formula & space group & case & method & thermopower at 900 K for a doping level of 1e+18 cm⁻³ [μV/K] & thermopower at 900 K for a doping level of 1e+19 cm⁻³ [μV/K] & thermopower at 900 K for a doping level of 1e+20 cm⁻³ [μV/K] & thermopower at 900 K for a doping level of 1e+21 cm⁻³ [μV/K] \\
\hline
MgK$_6$O$_4$ & P6$_3$mc, No. 186 & p-type transport & r2SCAN+SOC & 804 & 606 & 408 & 214 \\